Task: estimate the GGA-PBE result for a (110)-oriented surface of Cs2AgGaF6 (space group Fm-3m) (d_slab = 6.4 Å).
Answer: VBM depth below vacuum 6.35 eV

Q: What does GGA-PBEsol give for a (11-20)-oriented surface of InGaZnO4 (space group R3m) (d_slab = 6.6 Å)?
A: The VBM depth below vacuum is 6.38 eV.

Q: What does r2SCAN+rVV10 give for an isolated sheet of MgSn3O4 (space group Pmm2) (1-layer-thick film) (remark: doubtful)?
A: The VBM depth below vacuum is 5.65 eV.

Task: estimate the GGA-PBEsol result for a (110)-oriented surface of CaCl2 (space group Fm-3m) (d_slab = 4.7 Å).
Answer: VBM depth below vacuum 6.64 eV

Task: estimate the GGA-PBEsol result for a (100)-oriented surface of ordered Ba1.5Sr0.5Bi (space group Immm) (d_slab = 10.6 Å).
Answer: VBM depth below vacuum 1.47 eV

Task: estimate the SCAN result for a thin (101)-oriented layer of LiMgN (ca. 12 Å thick, outermost lithium exchanged for silver).
Answer: VBM depth below vacuum 3.18 eV

Task: estimate the HSE06@PBE result for a (11-20)-oriented surface of Al3As2Sb (space group P3m1) (d_slab = 6.2 Å).
Answer: VBM depth below vacuum 5.48 eV

Task: estimate the r²SCAN result for the (100) surface of Rb2SiBrI5 (space group I4mm) (3.9 Å film).
Answer: VBM depth below vacuum 5.83 eV

Q: What does rSCAN give for the (001) surface of CsGaS2-mC16 (space group C2/c) (11.0 Å film)?
A: The VBM depth below vacuum is 5.53 eV.

Q: What does r2SCAN+D3(BJ)-ATM give for a (11-20)-oriented surface of ordered Ge0.5SiSn0.5C (space group P3m1) (d_slab = 7.1 Å)?
A: The VBM depth below vacuum is 4.55 eV.

Task: estimate the HSE06@PBE result for the (010) surface of MgZnO2 (space group Pmc21) (16.8 Å film).
Answer: VBM depth below vacuum 6.67 eV

Q: What does r²SCAN give for a (010)-oriented surface of Sc2Se3 (space group Pnma) (d_slab = 3.8 Å)?
A: The VBM depth below vacuum is 6.55 eV.